Calculated properties

Q: What does r2SCAN give for CeCoRuAs2 (space group Cmme)?
A: The magnetic moment is 0.00 μB per atom.

Q: What does HSE06 give for Tl2FeVS4 (space group P4222)?
A: The volume is 25.6 Å³ per atom.

Task: estimate the r2SCAN+rVV10 result for Rb2Te (space group P-62m).
Answer: magnetic moment 0.00 μB per atom

Q: What does a fit to the RPA's screening (on r2SCAN's bands) give for BeSiO3 (space group Aem2)?
A: The inverse range of the screening is 1.44 Å⁻¹.

Q: What does r2SCAN give for HfMnH₇ (space group R3m)?
A: The magnetic moment is 0.00 μB per atom.

Q: What does PBE give for Li₂Nd₂Si₃ (space group Cmcm) (remark: 4f moments left out)?
A: The magnetic moment is 0.00 μB per atom.

Q: What does an independent-particle absorption spectrum (r2SCAN, shifted to HSE06's gap) give for Na3RhH4 (space group I4/mmm) (gap: HSE06, wavelength: 589, thickness: 500)?
A: The calculated height of the onset of absorption above the band gap is 0.01 eV, the spread of the onset of absorption between polarisations is 0.30 eV, the absorption coefficient at 589 nm is 8.79 per μm, the limiting solar efficiency of a film 500 nm thick is 31.2 %, the refractive index at 589 nm is 2.65 and the birefringence at 589 nm is 0.593.

Task: estimate the r2SCAN+rVV10 result for PdS₂Cl₆ (space group P1̄).
Answer: magnetic moment 0.00 μB per atom